First-principles data

formula & symmetry & system & theory & remark & Voronoi spin population of the atom [electrons] \\
\hline
diamond cubic Si & - & Zr interstitial, charge 0, spin 1, about C3v symmetry, nucleus: Zr with 10 Si at 2.48 to 2.83 Å, part of the defect and with the most spin & DD-PBE0 on HSE06 geometries & the ground state is unsure; not fully relaxed & 0.490 \\
4H-SiC & P6$_{3}$mc & complex of a H interstitial and a C monovacancy, 4H polytype, charge 0, spin 1/2, on the quasi-cubic site of C, about Cs symmetry, nucleus: Si with 1 H at 1.75 Å and 3 C at 1.87 to 1.90 Å, with the most spin & PBEsol on HSE06 geometries & - & 0.237 \\
baddeleyite-type HfO$_{2}$ & - & Cu on the Hf site, charge -1, spin 1, about C1 symmetry, nucleus: Cu with 6 O at 1.92 to 2.31 Å, part of the defect and with the most spin & PBEsol on HSE06 geometries & the ground state is unsure & 0.890 \\